[rev-vdW-DF2//r2SCAN+rVV10] pristine Mo(110), inhibitor layer of pyrrole (bound by pyrrole → C4H4N* + ½ H2), supercell area of 1.54 nm² (remark: r2SCAN+rVV10 missed its lab check on layers' densities and losses; the full layer is unfavourable at 200 °C and 100 Pa): saturation coverage (until sites run out or further molecules gain over 2.0 eV less than the first) = 4.6 molecules per nm²
[HSE06 hybrid DFT] β-Ga2O3 [#12], substitutional Hf on the Ga site (Hf_Ga), Wyckoff position 4i, 6-fold coordinated by O, average bond length 2.00 Å: distance from the Hf atom to its nearest neighbour, O (charge +1) = 2.01 Å, displacement of the Hf atom from the lattice site (charge +1) = 0.07 Å
[r2SCAN meta-GGA] polar orthorhombic HfO2 (space group Pca2_1) with 6.25% of the cations replaced by Lu and 6.25% by Ta, 0 GPa, one Hf28Lu2Ta2O64 quasirandom supercell, spatially uniform +P to −P switching, cross-plane oxygen motion through Pbcm (remark: the same calculation in r2SCAN+rVV10 missed its lab check; real films switch at far lower fields): intrinsic coercive field from the path's steepest slope (forward) = 18.6 MV/cm, intrinsic coercive field from the path's steepest slope (backward) = 18.7 MV/cm
[r2SCAN+rVV10] freestanding HfO2 membrane with (-111) faces and 6 cation layers, derived from the monoclinic P21/c polymorph, bare slab, 2 Sm_Hf + 1 V_O per 44 Å² cell, Sm in the 2nd cation layer (remark: not checked against measurements; the k-mesh can miss a band edge; 4f levels left out): ionisation energy (face near the dopants) = 6.34 eV, ionisation energy (far face) = 6.30 eV, electron affinity (face near the dopants) = 2.61 eV, electron affinity (far face) = 2.58 eV, calculated band gap (counting any surface states) = 3.73 eV
[GGA-PBEsol] La-substituted wurtzite AlN (8.33% of all cation sites) with substitution limited to every second c-plane cation layer, Al44La4N48 supercell, cell shape and volume relaxed to zero stress (remark: the same calculation in r2SCAN+rVV10 missed its lab check): optical permittivity perpendicular to c = 5.13, optical permittivity along c = 5.21
[HSE06 ΔSCF on r2SCAN geometries] amorphous indium-zinc oxide (1:5 In:Zn), O atom (neighbours Zn at 1.91 Å (which has 3 O), Zn at 2.01 Å (3 O), In at 2.18 Å (5 O), In at 2.26 Å (5 O); 2.08 Å from the defect) at an O vacancy holding one H (charge -1; as H on metal; the missing O was bonded to 1 In and 3 Zn; nearest metals Zn at 1.8 Å, Zn at 2.2 Å, In at 2.3 Å, Zn at 2.5 Å and Zn at 3.1 Å) (remark: not checked against measurements; a learned potential made the glass; it may ionize in a larger cell; metals trap two of the electrons, and in HSE06 such forms are almost never as stable as charge +1; without the cell's charged background, about 0.2 eV higher per unit of positive charge): core-level O 1s binding-energy shift (relative to its element's mean in the defect-free film) = -0.24 eV
[HISS] interstitial H in amorphous In-Ga oxide (In:Ga = 3:1), 180-atom sample no. 4, Fermi level at the conduction band minimum, against ½H2 (remark: a learned potential made the glass; not checked against measurements): formation energy at the most stable site (charge +1) = -0.84 eV, formation energy at the most stable site (charge -1, counting only the hydride at -1) = 0.46 eV, formation energy at the most stable site (charge -1, as a hydroxyl beside two trapped electrons) = 0.46 eV
[r2SCAN on r2SCAN+rVV10 geometries] a-HfO2 with OH coverage of 6.7 nm⁻², intact adsorbed GaEt3, 0.84 nm⁻² coverage (remark: one small patch, and a learned potential made the glass): shift of the vacuum level by the adsorbate (relative to the adsorbate-free surface) = 0.51 eV
[scalar-relativistic r2SCAN] an isolated pair of neutral Ar and Mo atoms, lowest electronic state found, relative to the separate atoms (remark: not checked against measurements): interaction energy (1.2 Å apart) = 55.80 eV, interaction energy (1.3 Å apart) = 38.04 eV, interaction energy (1.4 Å apart) = 26.06 eV, interaction energy (1.5 Å apart) = 17.95 eV, interaction energy (1.6 Å apart) = 12.42 eV, interaction energy (1.8 Å apart) = 6.152 eV
[B2GP-PLYP-D3(BJ)//ωB97X-D3(BJ)] gas-phase dissociative electron attachment e⁻ + Sb(OMe)2 → Sb(OMe) + OCH3⁻ (remark: not checked against measurements): thermochemical threshold energy at 0 K = 1.38 eV
[harmonic transition-state theory on optB88-vdW//rev-vdW-DF2] the reaction O2* → 2 O* on Si-terminated TaSi2(10-12) (remark: the same calculation in rev-vdW-DF2 missed its lab check on barriers; the surface itself rearranges; it probably has a faster way to split; no saddle, as the path falls straight to the products; a reactant or product has no intact minimum): log10 of the backward rate constant in s⁻¹ (300 °C, per site at unit coverages) = -30.8
[r2SCAN meta-GGA] cubic PbTe [#225], 1/6[-1-12](111) slip: slip vector length = 2.668 Å
[rev-vdW-DF2] elementary step CHOH* + * → COH* + H* on tetragonal MoSi2(112) with Si termination (remark: this method missed its lab check; the surface itself rearranges): activation barrier from the adsorbed reactant = 1.10 eV
[scalar-relativistic LDA] single gas-phase pair of neutral Se and Br atoms, zero of energy at infinitely separated atoms, lowest electronic state obtained (remark: not checked against measurements): interaction energy (1.3 Å apart) = 38.01 eV, interaction energy (1.4 Å apart) = 23.30 eV, interaction energy (1.5 Å apart) = 13.44 eV, interaction energy (1.6 Å apart) = 6.918 eV, interaction energy (1.8 Å apart) = -0.077 eV, interaction energy (2 Å apart) = -2.768 eV
[r2SCAN ΔSCF on r2SCAN+rVV10 geometries] α-cristobalite SiO2(101) with 4.9 Si-CH3 per nm², surface Si atom (bonded to 3 O, and to O of the adsorbate; 2.3 Å below the adsorbate-free surface's top heavy atom) beside reacted O2 (turned into CH3O2 (with CH3 from the slab, on Si)), coverage 0.61 per nm² (remark: its lab check passed, but had no case like this; other products may be lower): core-level Si 2p3/2 binding energy (from the vacuum level of the adsorbate-free surface, calibrated to one measured line) = 107.61 eV, core-level Si 2p3/2 binding-energy shift (relative to the substrate's own line) = 0.15 eV, initial-state part of the Si 2p3/2 shift (relative to the substrate's own line) = 0.11 eV, final-state (screening) part of the Si 2p3/2 shift (relative to the substrate's own line) = 0.04 eV
[HSE06 hybrid DFT] trivalent Ge center back-bonded to two Ge atoms and one O atom near the Ge(001)/GeO2 interface, 0.9 Å into the Ge from interface 1, total charge +1, reaction: Ge-H + H in a bond of the channel → bare Ge + H2 (remark: one path at one site in one model; more than one step, with one saddle converged; not checked against measurements): forward barrier = 1.25 eV, reverse barrier = 1.20 eV
[ωB97X-D3(BJ)] the gas-phase oxidative addition Rh(acac)(cod) + SiH4 → RhH(SiH3)(acac)(cod), acac: acetylacetonate, cod: 1,5-cyclooctadiene (remark: a species has a lower, rearranged form): Hirshfeld charge on the Rh in the product = 0.31 e
[r2SCAN on r2SCAN+rVV10 geometries] bare Ru(0001), Cl atom (bonded to 3 Ru of the surface; one of 2 alike) of the adsorbed product of the step SiH2Cl* → SiH2* + Cl* (earlier: SiH2Cl2 dissociates at its bond to Cl), coverage 0.99 per nm² (remark: two H had left the Si atom beforehand, which the equation doesn't show; the product may have lower forms): Bader charge of Cl (ground state) = -0.46 e, Bader charge of Cl (with the core hole, counting its charge) = -0.02 e, adsorbate's gain of Bader electrons with the core hole (which overstates the charge transfer) = 0.63, range of the initial-state Cl 2p3/2 shifts over the like atoms (highest less lowest) = 0.07 eV
[HSE06+rVV10 on r2SCAN+rVV10 geometries] one tantalum atom on an unsupported 1H-MoS2 monolayer with a pair of sulfur vacancies stacked directly above one another in the two faces (remark: not checked against measurements): barrier to pass through the sheet from where it lands = 3.31 eV
[ωB97M-V//ωB97X-D3(BJ)] gas-phase dissociation Ga(CH2SiMe3)Cl2⁺ → GaCl2⁺ + CH2SiMe3 (remark: not checked against measurements): dissociation energy at 0 K = 1.99 eV
[r2SCAN+rVV10] OH-covered wurtzite CoO(0001) (5.7 bridging OH/nm²) as a model for the native oxide on Co, inhibitor layer of (dimethylamino)trimethylsilane (bound by SiMe3(NMe2) + H* → SiC3H9* + C2H7N), surface cell area 1.40 nm², 0.7 molecules nm⁻² (remark: this layer may not form): mean length of the Si-O bonds to the surface = 1.65 Å, mean Bader charge of a molecule's largest adsorbed fragment = 0.82 e, change in the cell's dipole moment from the uninhibited surface (positive if its positive end points outward) = 0.04 e Å
[DFT-LDA] an antiparallel bilayer of PtSe2 in AbC CbA stacking, under a vertical pressure of 8 GPa, sites lettered from the bottom, anions in capitals (remark: not checked against measurements): energy (enthalpy) relative to AbC AcB stacking = 655.77 meV per unit cell, interlayer spacing between the facing atomic planes = 3.075 Å
[scalar-relativistic r2SCAN] single gas-phase pair of neutral Sc and I atoms, zero of energy at infinitely separated atoms, lowest electronic state obtained (remark: not checked against measurements): interaction energy (2 Å apart) = 0.742 eV, interaction energy (2.2 Å apart) = -2.067 eV, interaction energy (2.4 Å apart) = -3.354 eV
[HISS] an O vacancy with added F near the interface of amorphous SiO2 on amorphous InGaZnO4 (model 2), 2.1 Å into the amorphous InGaZnO4 from interface 2 (remark: one site in one model; a lower structure may be missing; not checked against measurements): passivation reaction energy (negative if exothermic) exchanging atoms with F2 molecules (Fermi level at mid-gap of amorphous InGaZnO4) = -2.63 eV, passivation reaction energy (negative if exothermic) from HF, releasing 1/2 H2 (Fermi level at mid-gap of amorphous InGaZnO4) = 0.41 eV